Compound & System & Theory & Remark & Result \\
\hline
clean Ir(111) & Ge atom (in GeH3; bonded to 3 H, and to Ir of the surface) of the adsorbed product of the step GeH4 → GeH3* + H*, adsorbate coverage of 0.98 per nm² & r2SCAN ΔSCF on r2SCAN+rVV10 geometries & not checked against measurements; a 3p hole stands in for the 3d one; the product may have lower forms & Ge 3d5/2 binding energy shift relative to Ge bonded to 4 H in gas-phase GeH4, with the work function of the adsorbate-free surface added -2.69 eV; initial-state contribution to ΔCEBE(Ge 3d5/2) w.r.t. Ge bonded to 4 H in an isolated GeH4 molecule, with the work function φ of the adsorbate-free slab added 0.39 eV; Ge 3d5/2 binding-energy shift due to final-state effects, relative to germanium bonded to 4 hydrogen atoms in gaseous GeH4, after adding the work function of the surface without adsorbates -3.08 eV \\
clean Ru(0001) & Ge atom (in ClGe; bonded to Cl, and to 3 Ru of the surface) of reacted GeCl4 (split into ClGe (on Ru) and 3 × Cl (on Ru)), adsorbate coverage of 0.99 per nm² & PBEsol ΔSCF on r2SCAN+rVV10 geometries & not checked against measurements; a 3p hole stands in for the 3d one; other products may be lower & Ge 3d5/2 binding energy shift relative to Ge bonded to 4 Cl in gas-phase GeCl4, with the work function of the adsorbate-free surface added -5.04 eV \\
clean Cu(111) & Ge atom (bonded to 3 Cu of the surface) of reacted GeI4 (split into GeI (on Cu) and 3 × I (on Cu)), adsorbate coverage of 1.14 per nm² & RPBE ΔSCF on r2SCAN+rVV10 geometries & not checked against measurements; a 3p hole stands in for the 3d one; other products may be lower & Ge 3d5/2 binding energy shift relative to Ge bonded to 4 I in gas-phase GeI4, with the work function of the adsorbate-free surface added -4.31 eV \\
clean Si-Co-Si trilayer-terminated CoSi2(111) & Ge atom (in Cl3Ge; bonded to 3 Cl, and to Co of the surface) of reacted GeCl4 (split into Cl3Ge (on Co and Si) and Cl (on Co and Si)), adsorbate coverage of 0.91 per nm² & RPBE ΔSCF on r2SCAN+rVV10 geometries & not checked against measurements; a 3p hole stands in for the 3d one; other products may be lower & Ge 3d5/2 binding energy shift relative to Ge bonded to 4 Cl in gas-phase GeCl4, with the work function of the adsorbate-free surface added -3.59 eV \\
clean Co(0001) & Ge atom (in GeH; bonded to H, and to 3 Co of the surface) of reacted GeH4 (split into GeH (on Co) and 3 × H (on Co)), adsorbate coverage of 1.19 per nm² & PBEsol ΔSCF on r2SCAN+rVV10 geometries & not checked against measurements; a 3p hole stands in for the 3d one; other products may be lower & Ge 3d5/2 binding energy shift relative to Ge bonded to 4 H in gas-phase GeH4, with the work function of the adsorbate-free surface added -2.72 eV \\
(101) face of alpha-cristobalite SiO2 carrying 4.9 hydroxyls per square nanometre as single silanols & Ge atom (bonded to 4 F, and to O of the surface) of intact adsorbed GeF4, adsorbate coverage of 0.61 per nm² & PBEsol ΔSCF on r2SCAN+rVV10 geometries & not checked against measurements; a 3p hole stands in for the 3d one; at best metastable, as a reacted form is lower & Ge 3d5/2 binding energy shift relative to Ge bonded to 4 F in gas-phase GeF4 -1.83 eV \\
clean (001)-oriented C54 TiSi2 surface & Ge atom (in GeH3; bonded to 3 H, and to Si and Ti of the surface) of reacted GeH4 (split into GeH3 (on Si and Ti) and H (on Si and Ti)), adsorbate coverage of 0.64 per nm² & RPBE ΔSCF on r2SCAN+rVV10 geometries & not checked against measurements; the thin slab distorts; the surface is metastable, as it has a lower form; a 3p hole stands in for the 3d one; other products may be lower & Ge 3d5/2 binding energy shift relative to Ge bonded to 4 H in gas-phase GeH4, with the work function of the adsorbate-free surface added -3.37 eV \\
clean Si(100)-p(2×2) surface with asymmetric dimers & Ge atom (in GeH3; bonded to 3 H, and to Si of the surface) of reacted GeH4 (split into GeH3 (on Si) and H (on Si)), adsorbate coverage of 0.85 per nm² & HSE06 ΔSCF on r2SCAN+rVV10 geometries & not checked against measurements; a 3p hole stands in for the 3d one; other products may be lower & Ge 3d5/2 binding energy shift relative to Ge bonded to 4 H in gas-phase GeH4 -1.74 eV \\